Calculated properties

- Ti5Ta2Nb5 (space group C2/m): r2SCAN mean Bader charge on titanium atoms 0.84 e, mean Bader charge on tantalum atoms -0.63 e, mean Bader charge on niobium atoms -0.59 e
- Zr3Ag5 (space group P4/mmm): r2SCAN mean Bader charge on zirconium atoms 0.45 e, mean Bader charge on silver atoms -0.27 e
- BiTi4N2S (space group P-6m2): r2SCAN mean Bader charge on bismuth atoms -0.84 e, mean Bader charge on titanium atoms 1.50 e, mean Bader charge on nitrogen atoms -1.93 e, mean Bader charge on sulfur atoms -1.32 e
- La2TiRh4Ge3 (space group P-4m2): r2SCAN mean Bader charge on lanthanum atoms 1.54 e, mean Bader charge on titanium atoms 1.29 e, mean Bader charge on rhodium atoms -0.97 e, mean Bader charge on germanium atoms -0.16 e
- C8H4F3NO3 (space group Pnma): r2SCAN+rVV10 mean Bader charge on carbon atoms 0.40 e, mean Bader charge on hydrogen atoms 0.14 e, mean Bader charge on oxygen atoms -0.70 e, mean Bader charge on nitrogen atoms 0.38 e, mean Bader charge on fluorine atoms -0.67 e
- Sr3Zr2O7 (space group I4/mmm): r2SCAN mean Bader charge on strontium atoms 1.62 e, mean Bader charge on zirconium atoms 2.63 e, mean Bader charge on oxygen atoms -1.45 e
- CuMo6Se6 (space group C2/m): r2SCAN+rVV10 mean Bader charge on copper atoms 0.42 e, mean Bader charge on molybdenum atoms 0.66 e, mean Bader charge on selenium atoms -0.73 e
- AlHCl4 (space group C2/c): r2SCAN+rVV10 mean Bader charge on aluminum atoms 2.47 e, mean Bader charge on hydrogen atoms 0.43 e, mean Bader charge on chlorine atoms -0.73 e
- Sr4BiPI2 (space group P2/m): r2SCAN+rVV10 mean Bader charge on strontium atoms 1.44 e, mean Bader charge on bismuth atoms -1.94 e, mean Bader charge on phosphorus atoms -2.07 e, mean Bader charge on iodine atoms -0.87 e
- Zr4NiBi2 (space group I4/mcm): r2SCAN mean Bader charge on zirconium atoms 1.06 e, mean Bader charge on nickel atoms -1.67 e, mean Bader charge on bismuth atoms -1.29 e
- K2HgZnBr6 (space group R3): r2SCAN+rVV10 mean Bader charge on potassium atoms 0.86 e, mean Bader charge on mercury atoms 0.68 e, mean Bader charge on zinc atoms 1.03 e, mean Bader charge on bromine atoms -0.57 e
- MgAu2Ge (space group P21/m): r2SCAN mean Bader charge on magnesium atoms 1.64 e, mean Bader charge on gold atoms -0.95 e, mean Bader charge on germanium atoms 0.26 e